| compound | case | functional | remark | lattice thermal conductivity at 300 K (1e17 defects/cm³) [W/(m K)] | lattice thermal conductivity at 300 K (1e18 defects/cm³) [W/(m K)] | lattice thermal conductivity at 300 K (1e19 defects/cm³) [W/(m K)] | lattice thermal conductivity at 300 K (1e20 defects/cm³) [W/(m K)] | lattice thermal conductivity at 300 K (1e21 defects/cm³) [W/(m K)] |
|---|---|---|---|---|---|---|---|---|
| 3C-silicon carbide | nitrogen substituting for carbon (N_C), +1 charge state, excluding phonon scattering by free carriers | PBEsol (partly with r2SCAN force constants) + T-matrix and Boltzmann transport | the same calculation in r2SCAN missed its lab check on dopants that give free carriers; the defect's scattering is probably a little low; the change in the bonds probably reaches beyond the atoms calculated | 483 | 483 | 481 | 465 | 377 |